DFT results

Cd6ZnSTe6 (P1, No. 1), Ga substitutional on Cd (GaCd) (site 3 of 6), substitution level 1/12 by DFT (LDA) (remark: doubtful: it includes the strain energy of another functional's geometry) => substitution energy 0.8 eV
vacancy-ordered double perovskite Rb2TiBr6, In substitutional on Ti (InTi), substitution level 1/4 by DFT (r2SCAN) => substitution energy 3.5 eV
ordered Mg0.5Zn1.5RhSi (P3m1, No. 156), Bi substitutional on Si (BiSi) (site 1 of 2), substitution level 1/8 by PET-OMat-S (machine-learned potential) => substitution energy 2.0 eV
RbH3O2 (Cc), P substituting for O (3-fold site), 1 in 12 by MS1 (remark: doubtful: it includes the strain energy of another functional's geometry) => substitution energy 4.7 eV
MgCdSSe (Cm), Cu substituting for Mg (next to 1 S and 3 Se), 1 in 8 by hybrid DFT (HSE06) (remark: doubtful: it includes the strain energy of another functional's geometry) => substitution energy 3.2 eV
Cu2SiSe3 (Cmc2_1, No. 36), Ga substitutional on Si (GaSi), substitution level 1/6 by r2SCAN+D4 (remark: doubtful: it includes the strain energy of another functional's geometry) => substitution energy -0.6 eV
ordered Ge0.125Si0.875 (P1, No. 1), Sb substitutional on Si (SbSi) (site 6 of 14), substitution level 1/28 by DFT (LDA) (remark: doubtful: it includes the strain energy of another functional's geometry) => substitution energy 0.8 eV
BaFeO3 (Pm-3m), Eu substituting for Ba, 1 in 7 by DFT-PBEsol => substitution energy -1.3 eV
Mg6ZrO8 (Fm-3m), P substituting for O (5-fold site), 1 in 32 by DFT (r2SCAN) => substitution energy 7.4 eV
Nb4WC2N3 (P3m1), O substituting for C (site 1 of 2), 1 in 8 by r2SCAN+rVV10 => substitution energy -4.2 eV
GeCu2O4 (C2/c, No. 15), Ti substitutional on Ge (TiGe), substitution level 1/4 by DFT (r2SCAN) => substitution energy -4.3 eV
ordered Ba0.5Sr0.5AgTeF (P4mm, No. 99), Y substitutional on Sr (YSr), substitution level 1/4 by r2SCAN+SOC (remark: doubtful: it includes the strain energy of another functional's geometry) => substitution energy 1.9 eV
L12 Ni3Sn (Pm-3m, No. 221), Ga substitutional on Ni (GaNi), substitution level 1/24 by hybrid DFT (HSE06) (remark: doubtful: it includes the strain energy of another functional's geometry) => substitution energy -0.4 eV
Sr4OCl6 (P63mc), Ba substituting for Sr (10-fold site), 1 in 16 by DFT-PBEsol => substitution energy -0.1 eV
MgYCu (C2/m, No. 12), Sn substitutional on Mg (SnMg), substitution level 1/12 by hybrid DFT (HSE06) => substitution energy -1.1 eV
C54 TiSi2 (Fddd), Mg substituting for Ti, 1 in 12 by DFT-PBEsol => substitution energy 3.1 eV
Y4AlS3 (Cmmm, No. 65), Cd substitutional on Al (CdAl), substitution level 1/4 by r2SCAN+SOC (remark: doubtful: it includes the strain energy of another functional's geometry) => substitution energy 0.4 eV
Mn2IrN (P-6m2), Zn substituting for Mn, 1 in 18 by SevenNet-l3i5 (machine-learned potential) => substitution energy 0.7 eV
MAX-phase V2GaC, F substitutional on C (F_{C}), substitution level 1/8 by DFT-PBEsol => substitution energy 1.0 eV
ordered Zr0.5Ti0.5GeO4 (P2, No. 3), Si substitutional on Ge (SiGe) (site 1 of 2), substitution level 1/4 by r2SCAN+D3(BJ)-ATM => substitution energy -3.0 eV
LaY2Pd9 (P4/mmm), Ni substituting for Pd (site 2 of 4), 1 in 18 by MACE-MPA-0 (machine-learned potential) => substitution energy 1.0 eV
YZnSn (P6_3/mmc, No. 194), Cd substitutional on Sn (CdSn), substitution level 1/12 by DFT (LDA) (remark: doubtful: it includes the strain energy of another functional's geometry) => substitution energy 0.9 eV
BaIr2Sn2 (Cmme, No. 67), Rh substitutional on Ir (RhIr) (4-fold site), substitution level 1/12 by hybrid DFT (HSE06) => substitution energy -0.6 eV
ordered SrPd2P1.5Sb0.5 (P-4m2, No. 115), Cd substitutional on Sb (CdSb), substitution level 1/4 by DFT-PBEsol => substitution energy 0.5 eV
wolframite InTaO4 (P2/c), Nb substituting for In, 1 in 4 by PET-OMat-S (machine-learned potential) => substitution energy -0.6 eV
Ta2AlC MAX phase (P63/mmc), Ir substituting for Ta, 1 in 16 by DFT-PBEsol => substitution energy 2.2 eV
InPO4 (I4_1/amd, No. 141), Ge substitutional on In (GeIn), substitution level 1/6 by DFT-PBEsol (remark: doubtful) => substitution energy 2.4 eV
YSc4Ir5 (P4/mmm, No. 123), Mg substitutional on Sc (MgSc) (8-fold site), substitution level 1/16 by PET-OMAD-S (machine-learned potential) => substitution energy 1.3 eV
InSn (P-6m2, No. 187), Ga substitutional on In (GaIn), substitution level 1/18 by DFT-PBEsol => substitution energy 0.1 eV
NaSe2 (I-42d, No. 122), Bi substitutional on Se (BiSe) (4-fold site), substitution level 1/32 by r2SCAN+D3(BJ) => substitution energy 1.1 eV
Hf4Co7Ge6 (Im-3m, No. 229), La substitutional on Hf (LaHf), substitution level 1/8 by DFT (LDA) (remark: doubtful: it includes the strain energy of another functional's geometry) => substitution energy 1.6 eV
Ga8Se3S5 (P1), Cl substituting for Se (site 1 of 3), 1 in 6 by HSE06+D3(BJ) => substitution energy 0.9 eV